DFT results

crystal	space group	system	functional	remark	result
NbAuAl2 intermetallic	P4/mmm	at the lattice parameters of NbRhAl2	r²SCAN	doubtful	bare c-axis plasma frequency ω_p,c 5.002 eV
TaZn	P4/mmm	-	GGA-PBEsol	doubtful	bare c-axis plasma frequency ω_p,c 3.761 eV
SrY3Zn2 intermetallic	P4/mmm	at the lattice parameters of SrCa3Zn2	GGA-PBEsol	doubtful	bare c-axis plasma frequency ω_p,c 1.697 eV
TiAgCu2 intermetallic	I4/mmm	at the lattice parameters of TiRhCu2	r²SCAN	doubtful	bare c-axis plasma frequency ω_p,c 2.026 eV
TaHfW3 intermetallic	I4mm	-	GGA-PBEsol	doubtful	bare c-axis plasma frequency ω_p,c 5.286 eV
SrLiO2 (strontium lithium oxide)	P4/mmm	-	r²SCAN	doubtful	bare c-axis plasma frequency ω_p,c 0.669 eV; ρλ product along [001] 134.9 10⁻¹⁶ Ω m²
SrAlPd2Ga intermetallic	I-4m2	at the lattice parameters of SrMgPd2Ga	r²SCAN	doubtful	bare c-axis plasma frequency ω_p,c 3.863 eV; ρλ product along [001] 25.92 10⁻¹⁶ Ω m²
infinite-layer SrCuO2	-	-	GGA-PBEsol	doubtful	bare c-axis plasma frequency ω_p,c 0.411 eV
V2In intermetallic	I4/mmm	ε_[001] = +1.5%, uniaxial	r²SCAN	doubtful	bare c-axis plasma frequency ω_p,c 2.036 eV
SrAl2H2 (strontium aluminum hydride)	P-3m1	at the lattice parameters of SrGa2H2	r²SCAN	doubtful	bare c-axis plasma frequency ω_p,c 1.627 eV; ρλ product along [001] 105.4 10⁻¹⁶ Ω m²
CaGa2Si2	P-3m1	-	GGA-PBEsol	doubtful	bare c-axis plasma frequency ω_p,c 2.653 eV
SrIrCuZn	R3m	-	GGA-PBEsol	doubtful	bare c-axis plasma frequency ω_p,c 2.655 eV; ρλ product along [001] 40.07 10⁻¹⁶ Ω m²
SrLaZn2Sb2 (strontium lanthanum zinc antimonide)	P-3m1	-	r²SCAN	doubtful	bare c-axis plasma frequency ω_p,c 3.317 eV; ρλ product along [001] 20.18 10⁻¹⁶ Ω m²
SrAgZnGa intermetallic	R3m	-	GGA-PBEsol	doubtful	bare c-axis plasma frequency ω_p,c 3.069 eV; ρλ product along [001] 33.31 10⁻¹⁶ Ω m²
BaAgSiGe2	I4mm	-	r²SCAN	doubtful	bare c-axis plasma frequency ω_p,c 2.179 eV; ρλ product along [001] 67.60 10⁻¹⁶ Ω m²
Zr2VC2N	I4/mmm	-	GGA-PBEsol	-	bare c-axis plasma frequency ω_p,c 5.634 eV; bulk resistivity × MFP, directional mean 9.658 10⁻¹⁶ Ω m²; in-plane ρ_0 × λ (⊥ c) 10.17 10⁻¹⁶ Ω m²; ρλ product along [001] 8.780 10⁻¹⁶ Ω m²; ν_H 0.218; polycrystalline longitudinal sound velocity 8.511 km s⁻¹
LaCu2Zn2B (lanthanum copper zinc boride)	P4/mmm	-	r²SCAN	doubtful	bare c-axis plasma frequency ω_p,c 2.828 eV; ρλ product along [001] 23.51 10⁻¹⁶ Ω m²
CaIrB (calcium iridium boride)	P-6m2	-	GGA-PBEsol	doubtful	bare c-axis plasma frequency ω_p,c 2.700 eV
BaScPd2Ga2 intermetallic	P-3m1	-	r²SCAN	doubtful	bare c-axis plasma frequency ω_p,c 2.263 eV
CoGa2 intermetallic	P4/mmm	-	GGA-PBEsol	-	bare c-axis plasma frequency ω_p,c 4.666 eV; bulk resistivity × MFP, directional mean 9.096 10⁻¹⁶ Ω m²; in-plane ρ_0 × λ (⊥ c) 7.451 10⁻¹⁶ Ω m²; ρλ product along [001] 16.29 10⁻¹⁶ Ω m²; ν_H 0.272; polycrystalline longitudinal sound velocity 5.535 km s⁻¹
RuCoNiAl3 intermetallic	P4mm	+2% (001) biaxial strain, out-of-plane dimension fixed	GGA-PBEsol	doubtful	bare c-axis plasma frequency ω_p,c 3.360 eV
Zr2PdN (zirconium palladium nitride)	R-3m	at the lattice parameters of Ti2PdN	r²SCAN	doubtful	bare c-axis plasma frequency ω_p,c 2.868 eV; ρλ product along [001] 29.65 10⁻¹⁶ Ω m²
MoRh2Al intermetallic	I4/mmm	-	optPBE-vdW	-	bare c-axis plasma frequency ω_p,c 3.852 eV; bulk resistivity × MFP, directional mean 9.912 10⁻¹⁶ Ω m²; in-plane ρ_0 × λ (⊥ c) 8.897 10⁻¹⁶ Ω m²; ρλ product along [001] 12.84 10⁻¹⁶ Ω m²
Ta2Si	P4/nmm	-	GGA-PBEsol	doubtful	bare c-axis plasma frequency ω_p,c 3.935 eV; ρλ product along [001] 15.32 10⁻¹⁶ Ω m²